Computed values

## RhSbP in P21/c
r2SCAN results
ε$_s$: 31.4

## Fe$_2$SiTi in No. 225
r2SCAN results
ε$_s$: 49.1

## BeCsF$_3$ in No. 62
r2SCAN results
ε$_s$: 5.1

## strontium tetraborate in No. 31
r2SCAN results
ε$_s$: 9.2

## HgBeSe2 in Pna21
r2SCAN results
ε$_s$: 14.0

## silver(II) triflate in No. 2
r2SCAN+rVV10 and HSE06 results
ε$_s$: 4.1

## Se$_3$SnSr$_2$ in No. 15
r2SCAN and r2SCAN+rVV10 results
ε$_s$: 48.2

## B$_7$FMg$_3$O$_{13}$ boracite
r2SCAN results
ε$_s$: 6.0

## MgMnTi(PO4)3 in Cc
PBEsol+U results
ε$_s$: 11.1

## F$_3$In$_2$ in No. 12
r2SCAN results
ε$_s$: 22.0

## HgV2(P2O7)2 in P-1
r2SCAN+U and HSE06 results
ε$_s$: 8.1

## Cd$_3$Mg$_2$S$_4$Te in No. 119
r2SCAN and r2SCAN+rVV10 results
ε$_s$: 8.3

## Sr9As4S15 in R3m
r2SCAN and r2SCAN+rVV10 results
ε$_s$: 10.1

## angelellite (As$_2$Fe$_4$O$_{11}$) in No. 2
r2SCAN+U and HSE06 results
ε$_s$: 14.0

## Rh2O3(II)-type gallium(III) oxide
r2SCAN results
ε$_s$: 15.8
experiment: Ga2O3 (C2/m): static permittivity 10 (approximate)

## Y6CoBr10 in P-1
r2SCAN+rVV10 and HSE06 results
ε$_s$: 8.4